Simulation summary

In6TaVO8 in Pmm2 by DFT-r2SCAN → mean distance from Ta to its 4 nearest neighbours 1.863 Å
Ta2Si3C5 in Cm by DFT-r2SCAN → mean distance from Ta to its 4 nearest neighbours 2.090 Å